Calculated properties

a-InGaZnO4 model prepared by cooling at 270 K/ps, O atom (bonded to 1 In, 1 Ga and 1 Zn; 3.54 Å from the defect) at interstitial H (charge -1; as H on metal; nearest metals Zn at 1.6 Å, In at 1.8 Å, Zn at 3.0 Å, Ga at 3.2 Å and In at 3.3 Å) by DFT (r2SCAN) (remark: not checked against measurements; a learned potential made the glass; usually not the lowest form at this charge; includes a lasting rearrangement of the glass; without the cell's charged background, about 0.2 eV higher per unit of positive charge; with the core hole its sign may differ) → initial-state O 1s core-level shift (CLS) from the mean O binding energy in the defect-free film -0.50 eV, O 1s BE shift (initial state only, same atom, defective minus pristine) -0.34 eV